DFT results

Q: What does r²SCAN with HSE06 band edges give for the InP(110)–TiCu2Al interface (remark: this method failed its lab check)?
A: The Schottky barrier Φn is 0.13 eV and the Schottky barrier Φp is 1.21 eV.

Task: estimate the r²SCAN+rVV10 with HSE06 band edges result for rhombohedral MoS2(0001) contacted by trigonal IrGe4(0001) (remark: this method failed a lab check: a barrier's change between two metals on one substrate).
Answer: Schottky barrier Φn 0.40 eV and Schottky barrier Φp 1.01 eV

Q: What does r²SCAN with HSE06 band edges give for the Si(100)–Au2Bi interface (remark: this method failed its lab check)?
A: The Schottky barrier Φn is 0.67 eV and the Schottky barrier Φp is 0.45 eV.

Task: estimate the r2SCAN meta-GGA result for Mo in place of Ni at the interface of NiSi0.5Ge0.5(010) on Si0.5Ge0.5(001) (1.62×10¹⁴ per cm²) (remark: an idealized interface; this method failed its lab check).
Answer: n-type SBH 0.55 eV and hole barrier height 0.05 eV

Q: What does r²SCAN+rVV10 with HSE06 band edges give for tetragonal SrTiN2(001) contacted by tetragonal Ir3Si(001) (remark: this method failed a lab check: a barrier's change between two metals on one substrate)?
A: The Schottky barrier Φn is 0.18 eV and the Schottky barrier Φp is 1.74 eV.

Q: What does r²SCAN+rVV10 with HSE06 band edges give for I4/mmm MoSi2(001) on Pnma SrCO3(101) (remark: this method failed a lab check: a barrier's change between two metals on one substrate)?
A: The Schottky barrier Φn is 2.70 eV and the Schottky barrier Φp is 3.70 eV.

Task: estimate the r²SCAN+rVV10 with HSE06 band edges result for the Nb(110)–ThO2(111) interface.
Answer: Schottky barrier Φn 1.64 eV

Q: What does r²SCAN+rVV10 with HSE06 band edges give for zinc-blende AlSb(110) contacted by monoclinic Ni5Ge3(100) (remark: this method failed a lab check: a barrier's change between two metals on one substrate)?
A: The Schottky barrier Φn is 0.89 eV and the Schottky barrier Φp is 0.66 eV.

Q: What does r²SCAN+rVV10 with HSE06 band edges give for Fm-3m Ag(111) on P4/nmm Ba2OTe(001) (remark: this method failed a lab check: a barrier's change between two metals on one substrate)?
A: The Schottky barrier Φn is 0.65 eV and the Schottky barrier Φp is 1.76 eV.

Q: What does r²SCAN+rVV10 with HSE06 band edges give for Pm-3m FeRh(110) on F-43m TiNiSn(110) (remark: this method failed a lab check: a barrier's change between two metals on one substrate)?
A: The Schottky barrier Φn is -0.03 eV and the Schottky barrier Φp is 0.63 eV.

Q: What does r²SCAN+rVV10 with HSE06 band edges give for orthorhombic Sr3As4(010) contacted by antifluorite Rh2P(110) (remark: this method failed a lab check: a barrier's change between two metals on one substrate)?
A: The Schottky barrier Φn is 0.69 eV and the Schottky barrier Φp is 0.44 eV.

Task: estimate the r²SCAN with HSE06 band edges result for the Si(100)–TiSi interface, with interfacial Sn (remark: this method failed its lab check).
Answer: Schottky barrier Φn 0.46 eV and Schottky barrier Φp 0.66 eV

Q: What does r²SCAN+rVV10 with HSE06 band edges give for the Pb(001)–LaScO3(100) interface?
A: The Schottky barrier Φn is 2.13 eV.

As measured, Al on ZrO2 has a Schottky barrier for electrons of 2.7 eV (ALD film on (100) Si, internal photoemission).
Q: What does r²SCAN+rVV10 with HSE06 band edges give for the Al(001)–baddeleyite-structured ZrO2(001) interface?
A: The Schottky barrier Φn is 0.83 eV.

Q: What does r²SCAN+rVV10 with HSE06 band edges give for orthorhombic CuSbS2(001) contacted by tetragonal Mo2B(001) (remark: this method failed a lab check: a barrier's change between two metals on one substrate)?
A: The Schottky barrier Φn is 0.75 eV and the Schottky barrier Φp is 0.89 eV.

Task: estimate the r²SCAN with HSE06 band edges result for Ru2Si on Si(001), with segregated Au (remark: this method failed its lab check).
Answer: Schottky barrier Φn 0.59 eV and Schottky barrier Φp 0.52 eV

Q: What does r²SCAN+rVV10 with HSE06 band edges give for zinc-blende AlSb(110) contacted by hexagonal Cr2AlC(10-10) (remark: this method failed a lab check: a barrier's change between two metals on one substrate)?
A: The Schottky barrier Φn is 0.92 eV and the Schottky barrier Φp is 0.64 eV.

Task: estimate the r²SCAN+rVV10 with HSE06 band edges result for the In(101)–baddeleyite-structured HfO2(111) interface.
Answer: Schottky barrier Φn 1.42 eV

Task: estimate the HSE06 hybrid DFT result for yttrium substitution for nickel at the type B interface between NiSi2(111) and Si(111) (at a coverage of 1.95 × 10¹⁴ atoms cm⁻²) (remark: another sort of site lies lower; a lone dopant may differ; an idealized interface; the same calculation in r2SCAN failed its lab check).
Answer: n-type SBH 0.06 eV and hole barrier height 1.09 eV

Q: What does r²SCAN with HSE06 band edges give for the Si(110)–Sc5Si3 interface, with interfacial Li (remark: this method failed its lab check)?
A: The Schottky barrier Φn is 0.59 eV and the Schottky barrier Φp is 0.53 eV.

Task: estimate the r²SCAN with HSE06 band edges result for NbCr2 on GaN(0001) (remark: this method failed its lab check).
Answer: Schottky barrier Φn 0.27 eV and Schottky barrier Φp 2.88 eV

Q: What does r²SCAN+rVV10 with HSE06 band edges give for the Pb(100)/single-layer PdSe2 contact (remark: this method failed a lab check: a barrier's change between two contacts, against spectra)?
A: The Schottky barrier Φn is 0.711 eV and the Schottky barrier Φp is 1.534 eV.

Q: What does r²SCAN with HSE06 band edges give for the Si(111)–Co2Si interface, with interfacial Ge (remark: this method failed its lab check)?
A: The Schottky barrier Φn is 0.63 eV and the Schottky barrier Φp is 0.49 eV.

Q: What does r²SCAN with hybrid band edges give for amorphous Ga0.8In0.2O1.29N0.14 on 4H-SiC (remark: a learned potential made the glass; this method failed a lab check: barrier for electrons)?
A: The electron barrier height is -1.732 eV.